Task: estimate the HSE06 result for the (010) surface of BaCuCrTe3 (space group P21/m) (6.3 Å film).
Answer: magnetic moment per atom 0.50 μ_B/atom

Q: What does BLYP give for a (110) film of NbRhAl2 (about 8 Å thick (on the ordered crystal's own axes), with Co for the outermost Al)?
A: The magnetic moment per atom is 0.08 μ_B/atom.

Task: estimate the PBEsol result for the (110) facet of RhCoZnSn (space group F-43m) (4.3-Å-thick slab).
Answer: magnetic moment per atom 0.24 μ_B/atom

Task: estimate the BEEF-vdW result for the (110) surface of TiAu2Cu (space group P4/mmm) (8.4 Å film).
Answer: magnetic moment per atom 0.25 μ_B/atom

Q: What does GAM give for the (10-10) surface of FeCo3Ni8 (space group P-31m) (11.0 Å film)?
A: The magnetic moment per atom is 1.14 μ_B/atom.

Q: What does PBEsol give for the (100) surface of Sr2CuGe2O7 (space group P-421m) (8.3 Å film)?
A: The magnetic moment per atom is 0.08 μ_B/atom.

Task: estimate the HSE06 result for the (100) facet of CaMnRhP2 (space group I-4m2) (7.9-Å-thick slab).
Answer: magnetic moment per atom 0.84 μ_B/atom

Task: estimate the optB86b-vdW result for a film, in (0001) orientation, of Fe2Al (~10 Å slab cut parallel to {111} of the cubic parent structure, with Co occupying the outermost Fe sites).
Answer: magnetic moment per atom 1.21 μ_B/atom